Calculated properties

amorphous InGaZnO4, O atom (bonded to 3 In and 1 Zn; 2.49 Å from the defect) at an O vacancy (charge +2; the missing O was bonded to 3 In and 1 Zn; nearest metals In at 2.2 Å, Zn at 2.3 Å, In at 2.4 Å, In at 2.6 Å and Ga at 3.1 Å)
functional: HSE06 on r²SCAN geometries
remark: such values missed their lab check; a learned potential made the glass
C_Q(¹⁷O): 2.97 MHz